Simulation summary

At the CCSD(T)//ωB97X-D3(BJ) level, the gas-phase dissociation CF3OO → CF3O + O (parent molecule: trifluoromethylperoxyl radical) (remark: not checked against measurements) shows a D_0 of 2.53 eV. According to r2SCAN meta-GGA, an O atom (bonded to 3 In and 1 Ga; to 3 In without the defect; 2.66 Å from the defect) at interstitial H (charge -1; as H on metal; nearest metals In at 1.8 Å, Zn at 2.1 Å, In at 2.6 Å, Zn at 2.8 Å and In at 3.0 Å) in amorphous In-Ga-Zn oxide (In:Ga:Zn = 4:1:1) (remark: not checked against measurements; a learned potential made the glass; usually not the lowest form at this charge; without the cell's charged background, about 0.2 eV higher per unit of positive charge; with the core hole its sign may differ) has an initial-state chemical shift of the O 1s binding energy from its mean in the defect-free film of 0.17 eV and an initial-state ΔBE(O 1s) vs. the same atom without the defect of 0.02 eV. According to PBEsol ΔSCF on r2SCAN+rVV10 geometries, a C atom (in C2H5; bonded to 3 H and C, and to Ti of the surface) of reacted GaEt3 (split into C4H10Ga (on Si and Ti) and C2H5 (on Si and Ti)) on bare TiSi$_{2}$ (001) substrate (C54 phase) (surface concentration Γ = 0.64 nm⁻²) (remark: its lab check passed, but had no case like this; the thin slab distorts; the surface is metastable, as it has a lower form; other products may be lower) has a C 1s binding energy (referenced to the Fermi level, calibrated to one measured line) of 285.27 eV. According to r2SCAN (VASP), CrB-type VB (remark: not checked against measurements) has a S$_{F}$, summed over both spins of 23.0 Å⁻², an average carrier speed at the Fermi level of 4.58 ×10⁵ m/s and a Fermi-level DOS per atom of 0.297 states/(eV atom). At the B3LYP-D4/C-PCM with no outer waters level, the [Al(HO$_{2}$)$_{3}$(H$_{2}$O)$_{3}$] species in an aqueous medium (octahedral, singlet, ligand bound by 3 O, protonated at O ×3; ligand, in any protonation state: peroxide) shows a length of the O–H bond to the most positive H atom of 0.971 Å, a zero-point energy (ZPE) of 338.5 kJ mol⁻¹ and an Al coordination number of 6. At the scalar-relativistic r2SCAN level, the Ga–Ga pair (neutral atoms, isolated) (lowest state identified, spin-unrestricted SCF) shows a 2M_S at R = 0.25 Å of 0.00, a 2M_S at R = 0.3 Å of 0.00, a 2M_S at R = 0.35 Å of 2, a 2M_S at R = 0.4 Å of 2, a 2M_S at R = 0.45 Å of 2 and a 2M_S at R = 0.5 Å of 0.00. According to RPBE//rev-vdW-DF2, the reaction W(CH3C(CH2)(CH3)N)((CH3)3CN)(N(CH3)2)2* → W((CH3)3CN)(N(CH3)2)2* + CH3C(CH2)(CH3)N* on Si-terminated tetragonal WSi2(112) (remark: this method puts whole depositions too far uphill) has a reaction energy E$_{rxn}$, non-interacting separate adsorbates of -1.45 eV. According to r2SCAN-D4/SMD//B3LYP-D4, the reaction in which H$_{2}$O$_{2}$ oxidises the Ge–Ge bond of the germanium model fragment GeH$_{2}$F-GeH$_{3}$ in an aqueous medium (3 more waters included explicitly, 1 mol dm⁻³ etchant, oxidation proceeds stepwise) (remark: this method missed its lab check; the change with temperature is unreliable; ωB97M-V's barriers for Ge and SiGe are far above those from measured etch rates) has a lg(k/s⁻¹) per bond from Eyring theory at 80 °C and c(etchant) = 1 mol/L of -0.7. At the r2SCAN+rVV10 level, aniline adsorbed on (0001) face of ruthenium with atomic oxygen adsorbed in one of every four hcp hollows (2×2 periodicity) (1.01 nm² supercell) shows a closest N···Ru contact, N of the molecule to Ru of the surface of 2.24 Å and a net molecular charge in the adsorbed state (Bader partitioning) of 0.17 e. At the PBEsol + Boltzmann transport with a constant mean free path level, MoNiP (P-62m, hexagonal) (structure optimized with r2SCAN) (remark: not checked against measurements) shows a transverse orbital magnetoresistance ratio averaged over three axes for field times mean free path of 100 T nm of 0.94 %, a transverse orbital magnetoresistance ratio averaged over three axes for field times mean free path of 1000 T nm of 25 %, a longitudinal orbital MR ratio [ρ(B) − ρ(0)]/ρ(0) at Bℓ = 100 T nm, three-axis mean of 0.28 % and a longitudinal orbital MR ratio [ρ(B) − ρ(0)]/ρ(0) at Bℓ = 1000 T nm, three-axis mean of 5.5 %. At the r2SCAN+rVV10 level, a freestanding (011)-oriented ZrO$_{2}$ thin film 8 cation layers thick, cut from the ferroelectric orthorhombic Pca2_1 phase (polarized along c, with Cl⁻ and H⁺ adsorbed on the positive and negative surfaces respectively, each at a coverage of 1 per 38 Å²) (remark: the same calculation in HSE06 missed its lab check; sensitive to the arrangement of H; the k-mesh can miss a band edge) shows a bulk-referenced IP on the positive side of the polarization of 8.74 eV and an ionization energy from the bulk VBM at the negative polar surface of 6.12 eV. According to ωB97M-V//ωB97X-D3(BJ), gaseous Ga(acac)2⁻ (rearranged, anion of: bis(acetylacetonato)gallium) has a multiplicity of the most stable spin state of 1.